First-principles data

Crystal & Space group & Method & Result \\
\hline
hexagonal GaAl$_3$As$_4$ & P6$_3$mc, no. 186 & r2SCAN & formation energy -0.57 eV per atom \\
Gd2W4O15 & P21/c & r2SCAN & shear modulus 28 GPa; Young's modulus 71 GPa \\